r2SCAN meta-GGA gives an In atom (bonded to 5 O; 3.00 Å from the defect) at interstitial H (charge -1; as a hydroxyl; nearest metals Ga at 2.3 Å, Ga at 2.4 Å, In at 2.8 Å, In at 3.0 Å and In at 3.1 Å) in amorphous In-Ga-O with In:Ga = 3:1 (remark: not checked against measurements; a learned potential made the glass; it may ionize in a larger cell; metals trap two of the electrons, and in HSE06 such forms are almost never as stable as charge +1; without the cell's charged background, about 0.2 eV higher per unit of positive charge; with the core hole its sign may differ) an initial-state In 1s binding-energy shift (relative to its element's mean in the defect-free film) of 0.00 eV and an initial-state In 1s binding-energy shift (relative to the same atom without the defect) of 0.03 eV.
HSE06 hybrid DFT gives B_Al in ordered In0.5Al0.5P in P-4m2 an only stable charge of 0.00 e.
LAK on r2SCAN geometries predicts that an O atom (bonded to 3 Ga at 1.84 to 2.01 Å) in In-Ga-Zn oxide (amorphous, 1:4:1 metal atomic ratio) (melt-quench model no. 3, without defects) (remark: such values missed their lab check; a learned potential made the glass; the sign means little, as η is near 1) has a quadrupole coupling C_Q of ¹⁷O of -3.23 MHz.
spin-polarized r2SCAN+rVV10 on geometries relaxed without spin gives a Pca2_1 Hf0.5Zr0.5O2(001) ferroelectric capacitor with CoAl(110) top and bottom electrodes in short circuit (8 cation planes thick, ordered alloy, CsCl-type CoAl strained to fit the film, abrupt single-domain model, polarization counted from cubic fluorite, polarized from bottom to top, with one O vacancy in the outermost layer at the bottom interface, one per 79 Å², neutral cell) (remark: not checked against measurements; the electrode is strained by up to 6.9%) a vacancy formation energy (relative to O2 at 0 K, uncorrected) of 4.13 eV.
DFT (PBEsol) gives the band of the antisymmetric Ru-B stretch of B bonded to three Ru (the lower in wavenumber of 2 such; one mode per cell) at the reacting site after the step BH3 → BH2* + H* on bare (0001)-oriented Ru (cell area 1.0 nm²) (remark: not checked against measurements; the product may have lower forms) an infrared intensity (per cell, field normal to the surface) of 0.4 km/mol.
r2SCAN-D4/SMD//B3LYP-D4 predicts that the aqueous cleavage of the Si-O bond of Si(OH)3-OB(OH)3⁻ (a cluster model of borosilicate glass) by HF with H3PO4 (reactants plus 3 explicit H2O, preformed etchant complex conc. 1 M, associative mechanism) (remark: this method missed its lab check) has a Gibbs energy of the reactant complex relative to the separated reactants (25 °C) of -40.7 kJ/mol, a Gibbs energy of the first transition state relative to the separated reactants (Si-F forms, 25 °C) of 15.6 kJ/mol, a Gibbs energy of the first intermediate relative to the separated reactants (adduct, 25 °C) of -2.5 kJ/mol, a Gibbs energy of the second intermediate relative to the separated reactants (adduct, 25 °C) of -15.2 kJ/mol, a Gibbs energy of the third transition state relative to the separated reactants (Si-O breaks, 25 °C) of -8.1 kJ/mol and a Gibbs energy of the product complex relative to the separated reactants (25 °C) of -38.2 kJ/mol.
CCSD(T)//ωB97X-D3(BJ) gives the gas-phase dissociative ionization e⁻ + MgCl(NEtMe) → Mg(NEtMe)⁺ (rearranged) + Cl + 2 e⁻ (remark: not checked against measurements) a thermochemical threshold energy at 0 K of 11.49 eV.
TASK gives a regular Si-Si bond with added 2 Cl near the interface of SiO2 on Si(001) (model 2) (1.9 Å into the Si from interface 1) (remark: one site in one model; one charge is only metastable; the defect moves or rebonds away from this site; its rebonding leaves an atom further out short of a bond; the same calculation in HSE06 missed its lab check) a transition level above valence band of Si (+2/+1) of -0.58 eV.